crystal; space group; case; method; result
Ta2O5; Cmmm; +2.4% uniaxial strain along [010]; DFT (PBEsol); "total energy per atom referenced to zero strain 6.299 meV per atom; applied uniaxial stress (σ > 0 for tension) 6.127 GPa"
tetragonal Ca2TiGeN4; I-4, No. 82; -3% equibiaxial strain in (001); PET-OMat-S+D3(BJ) (machine-learned potential); "total energy per atom referenced to zero strain 5.472 meV per atom; average in-plane normal stress (+ tensile, − compressive) -2.050 GPa"
trigonal Al3P2As; P3m1, No. 156; -1% strain applied along the [0001] axis; DFT (PBEsol); "total energy per atom referenced to zero strain 0.948 meV per atom; applied uniaxial stress (σ > 0 for tension) -1.389 GPa"
orthorhombic In2AlAs2Sb; Imm2, No. 44; +2% strain applied along the [001] axis; DFT (LDA); "total energy per atom referenced to zero strain 1.700 meV per atom; applied uniaxial stress (σ > 0 for tension) 1.027 GPa"